Task: estimate the HSE06 hybrid DFT result for a thin film exposing the (100) face of KGeF₃ (about 14 Å thick (on the ordered crystal's own axes), with Na for the outermost K).
Answer: electron affinity χ 2.2 eV

Q: What does GGA-PBEsol give for Pt8CuAg3 (space group P-4m2)?
A: The Γ-point frequency of the computational cell's topmost phonon branch is 285.0 cm⁻¹.